First-principles data

When titanium zirconium tungsten silicide (TiZrW₂Si₂) (I4mm) is calculated with r2SCAN meta-GGA, the D(E) averaged from about 0.2 eV below to about 0.2 eV above E_F is 0.473 states/eV per atom.
When the Ca-Ru-Pt compound Ca₂RuPt₃ (R-3m) is calculated with DFT (PBEsol), the polycrystalline transverse sound velocity is 2.437 km s⁻¹ and the Θ_D (elastic) is 309.5 K.
When AgCdHgGaTe4 (I-4) is calculated with DFT-LDA, the Voigt–Reuss–Hill shear modulus is 17.01 GPa, the VRH Young's modulus is 45.78 GPa, the maximum phonon frequency at Γ (simulation cell) is 198.8 1/cm, the ΔH_mix relative to AgCd₂GaTe₄ (I-42m) and AgHg₂GaTe₄ (I-42m) is 0.671 meV per atom, the polycrystalline Poisson's ratio ν (Hill average) is 0.345 and the v_L (polycrystal) is 3.305 km s⁻¹.
When scandium copper telluride (ScCuTe₂) (P-42₁m) is calculated with optB88-vdW, the ΔE_f is -0.78 eV atom⁻¹.
When scandium gallium aluminum nitride (ScGaAl₂N₄) (R3m) (+1.5% (0001) biaxial strain) is calculated with DD-r2SCANH, the calculated band gap is 4.24 eV.
When the Sc-Cu-Au-In compound Sc₆CuAuIn₄ (I4/mmm) (-3% (001) biaxial strain) is calculated with DFT (PBEsol), the frequency of the lowest Γ-point optical mode (negative values denote imaginary frequencies) is 43.39 1/cm.
When lithium silver gallium selenide (LiAgGa₂Se₄) (I-4) is calculated with DFT (PBEsol), the v_L (polycrystal) is 3.782 km s⁻¹, the polycrystalline transverse sound velocity is 1.896 km s⁻¹ and the Θ_D (elastic) is 220.7 K.
When As₄Se₃ (R-3m) (pressurized to 3 GPa) is calculated with DFT-LDA, the frequency of the lowest Γ-point optical mode (negative values denote imaginary frequencies) is 56.71 1/cm.
We ran DFT-LDA on the Ru-Pt compound RuPt (Pmma) and found that its V/N is 13.9 A^3/atom.
When Mg2ZnCdTe4 (I-4) is calculated with MACE-MPA-0 (machine-learned potential), the bulk modulus is 36 GPa.
When B2 CoZr is calculated with HSE06 hybrid DFT (remark: not the ground state), the D(E) averaged from about 0.2 eV below to about 0.2 eV above E_F is 0.352 states/eV per atom, the spin polarization around the Fermi energy is 42.94 % and the largest single-site spin moment (m_max) is 1.768 μ_B.
We ran MACE-MPA-0 (machine-learned potential) on actinium lutetium sulfide (AcLuS₃) (Cmcm) and found that its bulk modulus is 73 GPa.
We ran HISS+SOC on CsK₄CuO₂S (P4/mmm) (in the unit cell of RbK₄CuO₂S) and found that its frequency of the lowest Γ-point optical mode (negative values denote imaginary frequencies) is 48.38 1/cm.
We ran r2SCAN+SOC on the Ti-Ta-Al compound Ti₂TaAl₃ (P2/m) and found that its V/N is 16.1 A^3/atom.
When the Ti-Ru compound Ti₃Ru (P4/mmm) is calculated with OFR2, the V/N is 15.6 A^3/atom.
When CdAlSiN₃ (P2₁) is calculated with r2SCAN meta-GGA, the calculated smallest direct gap is 3.308 eV.
When tetragonal AgInS₂ (applied [100]–[001] shear of +3%) is calculated with DFT (PBEsol), the E(ε) − E(0) is 1.547 meV per atom and the shear stress is 0.695 GPa.
We ran DD-r2SCANH on ZnAt₂ (P-3m1) and found that its calculated smallest direct gap is 2.875 eV.
When the Cs-K-Be-Bi compound Cs₂K₂BeBi₂ (R-3m) is calculated with RS-DDH, the calculated smallest direct gap is 1.364 eV.
When nickel indium antimonide (Ni₆InSb) (P-6m2) is calculated with PBEsol+DMFT, the max. long-lived d moment (PM state) is 0.101 μ_B, the highest instantaneous on-site magnetic moment of the d electrons is 0.987 μ_B and the quasiparticle mass renormalization is 1.571.
We ran DFT (PBEsol) on manganese osmium silicide (Mn₂OsSi) (Pmmm) (+1.2% (100) biaxial strain) (remark: doubtful) and found that its calculated band gap is 0.00 eV.
We ran HSE06 hybrid DFT on Fe7Al2 (P-3m1) (remark: doubtful) and found that its V/N is 12.7 A^3/atom.
We ran HSE06+BSE on Be3N2 (P63/mmc) (+2.4% biaxial strain in the (0001) plane) and found that its binding energy of the lowest zero-momentum exciton is 0.322 eV, its optical gap (lowest bright exciton) is 5.587 eV and its 589 nm refractive index with excitonic contributions included is 2.234.
When hafnium titanium gallium carbide (HfTiGaC) (P-3m1) is calculated with DFT (PBEsol), the D(E) averaged from about 0.2 eV below to about 0.2 eV above E_F is 0.326 states/eV per atom, the Voigt–Reuss–Hill shear modulus is 110.8 GPa, the VRH Young's modulus is 265.8 GPa, the elastic constant C11 is 314.6 GPa, the elastic constant C12 is 73.59 GPa and the elastic constant C13 is 71.93 GPa.
We ran DFT-LDA on CoNiGe₂Si₂ (R-3m) and found that its D(E) averaged from about 0.2 eV below to about 0.2 eV above E_F is 0.213 states/eV per atom.
When antiperovskite La3InN (Pm-3m) is calculated with r2SCAN meta-GGA, the bulk modulus is 70 GPa.
We ran AM05 on the Ca-La compound CaLa₃ (P-6m2) (remark: without LO-TO splitting) and found that its ω_max(Γ) is 126 1/cm.
We ran PET-OMAD-S (machine-learned potential) on ZrW2Si2 (P4/mbm) and found that its V/N is 15.4 A^3/atom.
When B₆P₂AsSb₃ (P3m1) (-0.8% (10-10) biaxial strain) is calculated with r2SCAN+rVV10, the V/N is 14.9 A^3/atom.
When titanium tin platinum sulfide (TiSnPtS₆) (P3m1) is calculated with rVV10, the bulk modulus is 44 GPa.
When aluminum tin selenide (Al₂SnSe) (I-42d) is calculated with r2SCAN meta-GGA, the frequency of the lowest Γ-point optical mode (negative values denote imaginary frequencies) is 71.40 1/cm, the isotropic average of the lattice thermal conductivity tensor at room temperature is 12.32 W m-1 K-1, the in-plane (⊥ c) lattice thermal conductivity at room temperature is 12.75 W m-1 K-1, the c-axis phonon thermal conductivity κ_ph at room temperature is 11.47 W m-1 K-1 and the κ_l,avg (300 K, no isotope scattering) is 12.84 W m-1 K-1.
We ran vdW-DF-C09 on hafnium zirconium tin selenide (HfZrSnSe₆) (P312) (-1.5% (0001) biaxial strain) and found that its V/N is 24.2 A^3/atom.